First-principles data

In4 S1 Se3 in Imm2, neutral antisite S on the Se sublattice (site 1 of 3), 32-atom host supercell / HSE06+D3(BJ) / calculated largest E_g near the Fermi energy 1.286 eV / calculated occupied-unoccupied gap 1.286 eV